* hydroxylated hexagonal La2O3(0001) surface with 10.0 OH/nm², reaction O-H* + O-Ti(NMe2)3* → (O)2Ti(NMe2)2* + HNMe2 (later ligand exchange; following O-H* + Ti(NMe2)4 → O-Ti(NMe2)3* + HNMe2; the grafted Ti is bonded to one O and one OH of the surface), lateral cell area of 1.20 nm²: r2SCAN+rVV10 Bader charge of reacting O (TS) -1.35 e, Bader charge of reacting H (TS) 0.54 e, Bader charge of reacting Ti (TS) 2.16 e, Bader charge of reacting N (TS) -1.17 e